## Ba2PrInSe5 in Cmc2_1
HSE06 results
remark: without spin-orbit coupling
m*_DOS,h (HSE06): 1.11 m_e
electron density-of-states effective mass (HSE06): 0.26 m_e
hole Fermi surface complexity factor (HSE06): 1.4
minimum effective mass of holes over all directions at the HSE06 level: 0.40 m_e
maximum effective mass of holes over all directions with the HSE06 hybrid functional: 2.43 m_e
smallest HSE06 direct gap between the top two valence bands near the band edge: 0.00 eV

## Sr2CdSbP in Cmc2_1, carriers: holes
HSE06 with spin-orbit coupling where it matters, at 300 K results
m*_DOS,h (HSE06): 0.60 m_e

## defect chalcopyrite CdAl2Se4 in I-4
HSE06 with spin-orbit coupling where it matters, at 300 K results
m*_DOS,h (HSE06): 2.25 m_e

## Ca6TiO8 in Fm-3m
HSE06 with spin-orbit coupling where it matters, at 300 K results
m*_DOS,h (HSE06): 4.47 m_e

## Ag2HgSnSe2S2 in C2
HSE06 with spin-orbit coupling where it matters, at 300 K results
m*_DOS,h (HSE06): 0.81 m_e

## AgCd2GaO4 in I-42m
HSE06 with spin-orbit coupling where it matters, at 300 K results
m*_DOS,h (HSE06): 7.49 m_e

## GeIBr in R-3m
HSE06 results
m*_DOS,h (HSE06): 3.61 m_e
hole Fermi surface complexity factor (HSE06): 2.1
minimum effective mass of holes over all directions at the HSE06 level: 1.38 m_e
maximum effective mass of holes over all directions with the HSE06 hybrid functional: 3.05 m_e
smallest HSE06 direct gap between the top two valence bands near the band edge: 0.18 eV
assured hole Fermi surface complexity factor (HSE06): 2.1

## Cd2OSe in I-42d
HSE06 with spin-orbit coupling where it matters, at 300 K results
m*_DOS,h (HSE06): 1.88 m_e

## Cd3SbBr2Cl in Pm
HSE06 results
m*_DOS,h (HSE06): 0.78 m_e
electron density-of-states effective mass (HSE06): 0.22 m_e
hole Fermi surface complexity factor (HSE06): 3.2
minimum effective mass of holes over all directions at the HSE06 level: 0.13 m_e
maximum effective mass of holes over all directions with the HSE06 hybrid functional: 2.61 m_e
smallest HSE06 direct gap between the top two valence bands near the band edge: 0.67 eV